Calculated properties

formula & symmetry & functional & mass per unit volume [g cm⁻³] & E$_{hull}$ (compound itself excluded from the hull) [meV per atom] & E$_{coh}$ [eV/atom] & electronic density of states at the Fermi level N(E$_F$) [per eV per atom] \\
\hline
Mg$_2$HfAs & Pbcm, No. 57 & r²SCAN+rVV10 & 5.89 & 90 & 3.85 & 0.40 \\